DFT results

RPBE predicts that a near-interface As dangling-bond trap with Al, Ga and In back bonds (one of each) for Al2O3 on As-terminated In0.5Ga0.5As(001) (1.1 Å into the In0.5Ga0.5As from interface 1, the upper As-terminated (001) face of In0.5Ga0.5As against Al2O3, total charge 0, reaction: among the atoms of As-H + HF, a step that breaks As-H, Al-O and F-H and forms As-As, O-Al, O-Al, Al-O, Al-O and H-H) (remark: one path at one site in one model; a more direct path may be much lower; an end point may not be fully relaxed; may include a change elsewhere in the stack; no saddle lies above both ends; not checked against measurements) has a saddle-point energy measured from the neutral passivated site and a gas-phase HF molecule at infinite separation of 0.92 eV.